First-principles data

formula; space group; method; calculated lowest direct bandgap [eV]
pyrite-type ZnSe2; #205; HSE; 1.93